1. the gas-phase dissociation SnF(OH)3⁻ → Sn(OH)3 + F⁻: ωB97M-V//ωB97X-D3(BJ) (remark: not checked against measurements) 0 K dissociation energy 2.85 eV